{"formula": "Cd2P2O7", "sg": "C2/m", "xc": "DFT-PBEsol", "lowest Γ-point phonon frequency excluding acoustic modes (imaginary reported as negative) [cm-1]": 69.40}
{"formula": "rock salt GaN", "sg": "Fm-3m", "case": "-3% (111) biaxial strain", "xc": "PET-OMat-S+D3(BJ) (machine-learned potential)", "lowest Γ-point phonon frequency excluding acoustic modes (imaginary reported as negative) [cm-1]": 286.9}
{"formula": "Y3Zn2CdIn6", "sg": "C2/m", "case": "+2% uniaxial deformation along [010]", "xc": "DFT-HSE06", "lowest Γ-point phonon frequency excluding acoustic modes (imaginary reported as negative) [cm-1]": 45.21}
{"formula": "Sr2Cu2HgO2Se2", "sg": "I4/mmm", "xc": "DFT-r2SCAN", "lowest Γ-point phonon frequency excluding acoustic modes (imaginary reported as negative) [cm-1]": -30.63}
{"formula": "chalcopyrite ZnGeSb2", "case": "-3% (001) biaxial strain", "xc": "DFT-PBEsol", "lowest Γ-point phonon frequency excluding acoustic modes (imaginary reported as negative) [cm-1]": 44.66}
{"formula": "NaGaS2", "sg": "I-42d", "xc": "DFT-r2SCAN", "lowest Γ-point phonon frequency excluding acoustic modes (imaginary reported as negative) [cm-1]": 92.33, "average high-frequency dielectric constant": 4.275, "direction-averaged n(0)": 2.067, "Δn (ne − no)": 0.000}
{"formula": "VMnIrNi", "sg": "Pmmm", "case": "+1% uniaxial strain along [100]", "xc": "DFT-r2SCAN", "remark": "doubtful", "lowest Γ-point phonon frequency excluding acoustic modes (imaginary reported as negative) [cm-1]": 152.2}
{"formula": "CdIn2SnO6", "sg": "R-3", "xc": "PET-OMAD-S (machine-learned potential)", "lowest Γ-point phonon frequency excluding acoustic modes (imaginary reported as negative) [cm-1]": 82.55}